Task: estimate the PBEsol result for an isolated B adatom on Ru(0001) (remark: the same calculation in r2SCAN+rVV10 missed its lab check on barriers).
Answer: ΔE_hop, easy direction 0.518 eV

Q: What does PBEsol give for a single Co adatom on one layer of pseudomorphic Ta on Mo(110) (remark: not checked against measurements; functionals disagree on its spin; the added element's arrangement is assumed)?
A: The ΔE_hop, easy direction is 0.619 eV.

Task: estimate the PBEsol result for a single Ru adatom on Cu(111) with Mo in a quarter of its top layer (remark: not checked against measurements; the adatom is metastable, as it's lower once it enters or rearranges the surface; it may sink or react before it hops; the added element's arrangement is assumed).
Answer: ΔE_hop, easy direction 0.786 eV and activation barrier for atomic exchange between the adatom and the surface layer 0.721 eV

Task: estimate the rev-vdW-DF2 result for a single Mo adatom on bare CoSi2(111), ending in a Si-Co-Si trilayer (remark: the same calculation in r2SCAN+rVV10 missed its lab check on barriers).
Answer: ΔE_hop, easy direction 2.471 eV

Task: estimate the r2SCAN+rVV10 result for an isolated W adatom on clean Ta-terminated θ-TaN(0001) (remark: this method missed its lab check on barriers; the slab's magnetism may be an artefact).
Answer: ΔE_hop, easy direction 0.381 eV

Task: estimate the PBEsol result for a single Au adatom on bare α-quartz SiO2(0001), closed by siloxane bridges (remark: the same calculation in r2SCAN+rVV10 missed its lab check on barriers).
Answer: ΔE_hop, easy direction 0.009 eV and activation energy for adatom hopping in the second easiest direction 0.015 eV

Task: estimate the PBEsol result for a single Ir adatom on clean InP(110) (remark: the same calculation in r2SCAN+rVV10 missed its lab check on barriers; the adatom is metastable, as it's lower once it enters or rearranges the surface; it may sink or react before it hops; it lies within the top layers, so is no ordinary adatom).
Answer: ΔE_hop, easy direction 0.606 eV and activation energy for adatom hopping in the second easiest direction 2.063 eV

Task: estimate the r2SCAN+rVV10 result for a single Co adatom on clean NiSi(010) (Pnma setting with b as the shortest axis) (remark: this method missed its lab check on barriers; functionals disagree on its spin; the thin slab distorts; the surface is metastable, as it has a lower form).
Answer: ΔE_hop, easy direction 1.202 eV and activation energy for adatom hopping in the second easiest direction 1.983 eV

Q: What does PBEsol give for a single Cu adatom on two layers of pseudomorphic Ti on Ta(110) (remark: not checked against measurements; the added element's arrangement is assumed)?
A: The ΔE_hop, easy direction is 0.250 eV.

Task: estimate the r2SCAN+rVV10 result for a single O adatom on Pt(111) (remark: this method missed its lab check on barriers; the program warned about an electronic state).
Answer: ΔE_hop, easy direction 0.735 eV

Q: What does PBEsol give for an isolated Cu adatom on Au(111) (remark: the same calculation in r2SCAN+rVV10 missed its lab check on barriers)?
A: The ΔE_hop, easy direction is 0.136 eV.

Q: What does r2SCAN+rVV10 give for a single F adatom on clean TiN(100) (remark: this method missed its lab check on barriers; the program warned about an electronic state)?
A: The ΔE_hop, easy direction is 0.895 eV.